Simulation summary

tetragonal KAg2PSe4 [I-42m, tetragonal] was studied in optPBE-vdW, where its volume equals 27.0 Å³/atom.

BaSrIn2 [P4/mmm] was studied in PBEsol+D3(BJ) (remark: doubtful: it includes the strain energy of another functional's geometry), where its formation energy equals -0.44 eV/atom.

Within HSE, tetragonal CaPdRuSi2 [I-4m2, tetragonal] (remark: without LO-TO splitting) is found to have a highest zone-center phonon frequency of 414 cm-1.

Within PET-OMat-S (machine-learned potential), Mg2Rh3In [Cmmm] (-2.25% uniaxial strain along [100]) is found to have a volume of 15.7 Å³/atom.

Within SOGGA11, cubic IrAgCuAl [F-43m, cubic] is found to have a formation energy of -0.21 eV/atom.

orthorhombic Al3AsSb2 [Imm2, orthorhombic] (at 3 GPa) was studied in HSE, where its calculated band gap equals 1.59 eV.

Within r²SCAN, cubic BaPt4Cd [F-43m, cubic] (+1% biaxial strain in the (001) plane) is found to have a lowest optical phonon at the zone centre (negative if imaginary) of 55.54 cm⁻¹.

CsAgSeF6 [P312] (on the lattice of CsKSeF6) was studied in r²SCAN (remark: without LO-TO splitting), where its highest zone-center phonon frequency equals 505 cm-1.